First-principles data

We ran DFT (r2SCAN) on a (110)-oriented tetragonal intermetallic Sr₂PdAg surface in P4/mmm, tetragonal (10.6 Å thick layer) and found that its average nearest-neighbour interatomic distance is 3.093 Å, its z_max − z_min of the slab's atomic positions is 8.292 Å and its minimum interatomic distance is 3.010 Å.
We ran LAK on a neutral Fe vacancy in Ba2FeNbO6 in Fm-3m (40-atom cell, from the pure elements) (remark: not the ground state; doubtful: it includes the strain energy of another functional's geometry) and found that its formation energy E_f is 8.72 eV.
When MnS2 (pyrite, Pa-3) is measured, the ordered moment is 5 μB (for Mn). When MnS2 in Pm is calculated with vdW-DF2, the D(E) averaged from about 0.4 eV below to about 0.4 eV above EF is 0.280 states/eV per atom and the maximum local spin moment is 2.531 μ_B.
When AgCuAsO4 in I-4 is calculated with AM05 (remark: doubtful: the moment doesn't fit the electron count, so bands are partly filled on this k-mesh), the maximum local spin moment is 0.481 μ_B.
When tetragonal Ti₄MoC₄ (titanium molybdenum carbide) in I4/m, tetragonal is calculated with DFT (PBEsol), the ΔEf is -0.78 eV atom⁻¹.
We ran DFT (r2SCAN) on N-site S (site 3 of 7) in trigonal C1 N7 V2 W6 in P3m1, trigonal (x_S = 4.76%) and found that its unit-cell parameter a is 2.859 Å, its lattice constant c is 22.66 Å, its average distance from the impurity site to the 6 nearest atoms is 2.392 Å and its change in average atomic volume is 2.027 %.
When a (100) slab of tetragonal Sr₂NbO₄ (strontium niobium oxide) in I4/mmm, tetragonal (4.0 Å thick layer) is calculated with HSEsol, the theoretical energy band gap is 0.00 eV.
We ran DFT (r2SCAN) on orthorhombic Ge1 N1 Sc4 Sn1 in Cmcm, orthorhombic and found that its ΔEf is -1.19 eV atom⁻¹.
We ran HISS on a (110)-oriented tetragonal intermetallic Ni₂AgCuIn₈ surface in P422, tetragonal (13.9 Å thick layer) and found that its D(E) averaged from about 0.2 eV below to about 0.2 eV above EF is 0.368 states/eV per atom.
When S substituting for Te (site 2 of 2) in Pd13Te3 in Fd-3m (1 in 6) is calculated with DFT (r2SCAN), the substitution energy is 0.81 eV.
When a two-dimensional (2D) nanosheet of monoclinic Hf₄ZrSe₁₀ (hafnium zirconium selenide) in C2/m, monoclinic (number of layers: 1) is calculated with HSE06+D3, the ionization potential is 6.12 eV.
When tetragonal MgNi₄As₂ (magnesium nickel arsenide) in P4₂/mnm, tetragonal is calculated with SevenNet-l3i5 (machine-learned potential), the lowest zone-center optical phonon frequency (negative if imaginary) is 55.04 cm⁻¹.
We ran PET-OMat-S (machine-learned potential) on tetragonal ScAlN₂ (scandium aluminum nitride) in P4̄m2, tetragonal and found that its Voigt–Reuss–Hill shear modulus is 62.49 GPa, its isotropic Young's modulus in the Voigt–Reuss–Hill (VRH) scheme is 165.5 GPa, its energy relative to the composition-weighted average of AlN and ScN in their F4̄3m forms is 102.6 meV atom⁻¹, its Poisson's ratio νH in the Hill approximation is 0.325, its polycrystalline longitudinal elastic wave velocity vl is 8.541 km/s and its polycrystalline shear wave velocity is 4.353 km/s.
We ran MACE-MPA-0 (machine-learned potential) on a (110)-oriented tetragonal intermetallic Ba₂Cd surface in I4/mmm, tetragonal (14.8 Å thick layer) and found that its γ_surf is 0.32 J m⁻².
When a neutral Sc vacancy in tetragonal intermetallic ScFe₂Al₄ in I4/mmm, tetragonal (28-atom simulation cell, with respect to the elemental phases) is calculated with SCAN+rVV10 (remark: doubtful: it includes the strain energy of another functional's geometry), the formation energy E_f is 0.94 eV.
We ran TM on a (110)-oriented Heusler TiPd₂Sn surface in Fm3̄m, cubic (4.5 Å thick layer) and found that its D(E) averaged from about 0.2 eV below to about 0.2 eV above EF is 1.001 states/eV per atom.
We ran r²SCAN+rVV10 on vanadium-site Re (5-fold site) in triclinic vanadium pentoxide (V₂O₅) in P1̄, triclinic (1 out of 8) and found that its M_tot per cell is 2.001 μ_B and its maximum local spin moment is 0.705 μ_B.
We ran DFT (r2SCAN) on Be4SbAsN6 in Cm and found that its average volume per atom is 9.2 Å³/atom.
We ran BEEF-vdW on rhombohedral intermetallic IrCo₂AgAl₄ in R3̄m, rhombohedral (remark: doubtful: it includes the strain energy of another functional's geometry) and found that its ΔEf is -0.44 eV atom⁻¹.
When a neutral In vacancy (site 1 of 7) in rhombohedral As6 In7 N1 in R3m, rhombohedral (42 atoms/cell) is calculated with DFT (r2SCAN) (remark: doubtful: two programs disagree under PBEsol), the maximum local spin moment is 0.967 μ_B.
We ran GAM on a (100) slab of intermetallic In₈Al (approximately 10 Å thick) and found that its workfunction is 3.69 eV.
When a neutral Te antisite on the Sb site in a sheet of Bi1 Sb1 Sn1 Te4 (28 atoms/cell) is calculated with DFT (PBEsol), the workfunction is 4.52 eV.
When a (112̄0)-oriented trigonal Ca1 Cl6 Cs1 Sb1 surface in P312, trigonal (14.0 Å thick layer) is calculated with MACE-MPA-0 (machine-learned potential), the γ_surf is 0.15 J m⁻².
When orthorhombic Ga₈BiSe₇ (gallium bismuth selenide) in Aem2, orthorhombic (well-separated dopants) is calculated with r²SCAN-L, the theoretical highest occupied to lowest unoccupied eigenvalue gap is 0.000 eV.